- carbon adatom layer on the silicon-terminated NiSi₂(111) surface, cell cross-section 1.15 nm^2: optB88-vdW//rev-vdW-DF2 (remark: not checked against measurements; the surface itself rearranges; lies above a mixture of thinner and denser layers in rev-vdW-DF2) mean formation energy per adsorbate at 3.5 per nm², against CH₄(g) and H₂(g) 2.81 eV